Simulation summary

Calculations on Tl3SbS4 in I-43m with r²SCANh yield a formation energy of -0.38 eV/atom.

Calculations on In6PbI10 in P-31c with r²SCAN+rVV10 yield a formation energy of -0.50 eV/atom.

Calculations on Sr2As in I4/mmm with r²SCAN yield a formation energy of -1.05 eV/atom.

Calculations on CoMgSb in F-43m with r²SCAN yield a formation energy of -0.11 eV/atom.